formula	space group	system	method	remark	result
NiPtMnGe	F-43m, #216	-	PBEsol	-	mean atomic volume 13.3 Å³ per atom
HfZrTi4N6	C2/m	+2.4% uniaxial strain along [001], other dimensions held	SevenNet-0 (machine-learned potential)	-	strain energy 7.369 meV/atom; uniaxial normal stress (compression negative) 9.354 GPa
CoMn	P4/mmm, #123	(110) plane strained biaxially by -3%	PBE	-	magnetization M 0.45 μB/atom
Al8CuRuMo2	Pmm2, #25	(001) plane strained biaxially by +2%	r2SCAN	-	unit-cell edge length a 2.837 angstrom; unit-cell edge length b 4.463 angstrom; unit cell dimension c 17.32 angstrom; D_calc 4.335 g/cm^3; mean nearest-neighbour (NN) spacing 2.589 angstrom; distance from ruthenium to the closest atom in its first coordination shell 2.489 angstrom
CuSr2O3	Immm, #71	uniaxially strained by -1.5% along [010]	PBE	-	density of states within about 0.2 eV of the Fermi energy 0.125 states/eV per atom; strain energy 1.701 meV/atom
L21 GaMnNi2	-	-	PBE	-	lowest optical phonon frequency at Γ (imaginary shown as negative) 162.1 1/cm
SnSi	F-43m	-	PBE+D3	-	mean atomic volume 28.0 Å³ per atom
cubic ZrBaO3	Pm-3m, #221	at 5 GPa	PET-MAD-S 1.6 (machine-learned potential)	-	lowest optical phonon frequency at Γ (imaginary shown as negative) 119.0 1/cm
Ga5InTe6	-	two-dimensional crystal, both in-plane lattice constants changed by +2.4%	LDA	-	harmonic mean of the directional hole effective masses 0.956 mₑ
VTi3O6	R3, #146	-	PBEsol	-	unit-cell edge length a 5.000 angstrom; unit cell dimension c 13.96 angstrom; D_calc 4.788 g/cm^3; mean nearest-neighbour (NN) spacing 1.976 angstrom; distance from vanadium to the closest atom in its first coordination shell 2.020 angstrom; longest V–neighbour distance in the first coordination sphere 2.037 angstrom
4H-SiC	-	at 5 GPa	PBEsol	-	lowest optical phonon frequency at Γ (imaginary shown as negative) 188.7 1/cm
HfSSe	-	two-dimensional crystal, uniaxial strain of +3.2% parallel to the shortest primitive vector	r2SCAN	doubtful	electron affinity (EA) 4.88 eV